At the a mean-field microkinetic model on rev-vdW-DF2 (worse than guessing on published processes) level, ABC-type thermal ALD of Mo on Mo(110) (A = MoOCl<sub>4</sub>, B = CH<sub>3</sub>CH<sub>2</sub>I, C = H<sub>2</sub>) (doses: 10 Pa for 2 s then 100 Pa for 10 s then 100 Pa for 10 s, with 5 s purges) (remark: this model missed its lab check; saturation is unsure, as dense layers rebuild the surface; no growth of Mo, with solid MoO2 favoured; that may be false, as this functional puts deposition too far uphill) shows a net Mo deposition per ALD cycle at 200 °C of 0.00 atoms/nm², a net Mo deposition per ALD cycle at 300 °C of 0.00 atoms/nm² and a net Mo deposition per ALD cycle at 400 °C of 0.00 atoms/nm².